DFT results

compound	case	method	Bader charge on the reacting La atom in the transition state [e]	Bader charge on the reacting F atom in the transition state [e]	Bader charge on the reacting Ga atom in the transition state [e]	Bader charge on the reacting N atom in the transition state [e]
LaF₃(0001) surface	ligand transfer F* + Ga(NMe2)3 → NMe2* + GaF(NMe2)2, which hands NMe2 to a top La atom (originally bonded to 9 F), lateral cell area of 1.33 nm²	r2SCAN+rVV10	2.31	-0.79	1.80	-1.17